Formula	Symmetry	Functional	net magnetic moment μ [μB/atom]	experiment
Cs2IrO4Rb2	C2/m	r2SCAN	0.00	-
Ag2Fe2O5S2Sr3	I4/mmm	r2SCAN	0.00	-
Mo2Co3Ir3	P-6m2	r2SCAN	0.46	-
Br2ClU	Cmcm	r2SCAN+rVV10	0.75	-
Fr2RbNbF6	Fm-3m	r2SCAN	0.00	-
F6Hg3Se2Ta	C2/m	r2SCAN+rVV10	0.00	-
MnNiRh2	I-4m2	r2SCAN	0.00	-
Br2CeEuO2	P4mm	r2SCAN+rVV10	0.00	-
MgO10P2V2	C2	r2SCAN+U	0.13	-
Na3PuS6Sc2	C2/m	r2SCAN	0.00	-
spinel mercury chromium selenide	-	r2SCAN	0.86	saturation moment per atom = 0.806 μB (spinel)
Cl6CsCuI2	P-1	r2SCAN+rVV10	0.00	-
CsCeSiSe4	P212121	r2SCAN+rVV10	0.14	-
americium diiodide	P21/c	r2SCAN+rVV10	2.33	-
F6Mn2Zn	Pnnm	r2SCAN+U	0.00	-
HfCo4Rh	F-43m	r2SCAN	1.18	-